Formula & Case & Theory & Remark & Result \\
\hline
substitutional fluorine impurity (F_O) in low-density (5.24 g cm⁻³) amorphous InGaZnO$_4$ & threefold O site in the pristine host, with Ga at 1.82 Å, Zn at 1.90 Å and In at 2.11 Å & HSE06 hybrid DFT & a learned potential made the glass; not checked against measurements; one site in one model; in a larger cell the conduction band may take its electrons & transition level below conduction band (+1/-1) -0.24 eV \\
alpha-cristobalite SiO$_2$ (101) surface carrying 4.9 × 10¹⁴ single silanols/cm² & band of the symmetric N-C stretch of CH3 bonded to N (mixed with the rock of CH3 bonded to N; 2 modes per cell) at the reacting site after the step O-H* + HfCp(NMe2)3 → O-Hf(C5H5)(NMe2)2* + HNMe2, computational cell 1.6 nm² in area & rev-vdW-DF2 & not checked against measurements; the product may have lower forms & infrared intensity (per cell, field normal to the surface) 27 km/mol \\
amorphous HfO2 with 6.7 OH per nm² & reaction Ta(NMe2)5 → Ta(NMe2)4* + NMe2* (with one of the surface's OH pulled off it and onto the Ta, so that the unit has no bond to the surface; Ta(NMe2)5 = pentakis(dimethylamido)tantalum), 1.19 nm² cell, gas at 10 Pa & transition-state theory on ωB97M-V//r²SCAN+rVV10 & r2SCAN+rVV10 missed its lab check on sticking probabilities; a lower, reacted state exists; a product has no bond to the surface, and might desorb; crowded by its periodic images; one patch of a glass that a learned potential made; the product can fall back, so it assumes a further step that takes 1 s; with estimated vibrations & log10 of the net rate per site in s⁻¹, ignoring competing reactions (150 °C) -5.4; log10 of the net rate per site in s⁻¹, ignoring competing reactions (250 °C) -7.5; log10 of the net rate per site in s⁻¹, ignoring competing reactions (350 °C) -8.9; log10 of the net rate per site in s⁻¹, ignoring competing reactions (450 °C) -9.9 \\
reaction Co(Me-amd)* + H* → Co* + HMe-amd* on Co(0001) & HMe-amd: N,N'-dimethylacetamidine, Me-amd: N,N'-dimethylacetamidinate & harmonic transition-state theory on r²SCAN+rVV10//rev-vdW-DF2 & the same calculation in rev-vdW-DF2 missed its lab check on barriers; the saddle is only one stage's, and another may be higher; DFT didn't follow the whole path & log10 of the forward rate constant in s⁻¹ (200 °C, per site at unit coverages) -6.9; log10 of the forward rate constant in s⁻¹ (300 °C, per site at unit coverages) -3.4; log10 of the forward rate constant in s⁻¹ (400 °C, per site at unit coverages) -0.9; log10 of the backward rate constant in s⁻¹ (300 °C, per site at unit coverages) 1.9 \\
otherwise H-terminated Si(001)-2×1 & band of the antisymmetric Si-H stretch of SiH3 bonded to Ge (2 modes per cell) at the reacting site after the step SiH3Cl(g) → SiH3* + Cl* (at the two atoms of one dimer (bare Ge and bare Ge)), computational cell 2.4 nm² in area & r²SCAN+rVV10 & the product may have lower forms & harmonic wavenumber (intensity-weighted mean) 2221 cm-1; anharmonic wavenumber (Morse estimate) 2144 cm-1; harmonic wavenumber with D in place of H 1605 cm-1 \\
clean Ru(0001) & dichlorobis(cyclopentadienyl)hafnium adsorbed on a full inhibitor layer of bis(dimethylamino)dimethylsilane (bound by SiMe2(NMe2)2 → SiC6H17N2* + ½ H2; 1.9 per nm²), less one molecule per cell,, 1.57 nm² of surface per supercell & transition-state theory on rev-vdW-DF2//r²SCAN+rVV10 & not checked against measurements; with estimated vibrations & Arrhenius activation energy of molecular desorption (250 °C) 1.09 eV; log10 of the rate constant of molecular desorption in s⁻¹ (150 °C) 6.1; log10 of the rate constant of molecular desorption in s⁻¹ (250 °C) 8.6; log10 of the rate constant of molecular desorption in s⁻¹ (350 °C) 10.3 \\
(110) surface of molybdenum with a 2×1 superstructure of oxygen in threefold hollows at half-monolayer coverage & surface O atom (bonded to 3 Mo, and to Mo of the adsorbate; 0.1 Å above the adsorbate-free surface's top heavy atom) beside reacted Mo(C6H6)2 (split into C6H6Mo (on Mo and O) and C6H6 (with no bond to the surface)), surface concentration Γ = 0.89 nm⁻² & r²SCAN+rVV10 & other products may be lower & shortest bond length O-Mo 2.06 Å; longest bond length O-Mo 2.16 Å; bond length O-Mo (to the adsorbate) 2.10 Å \\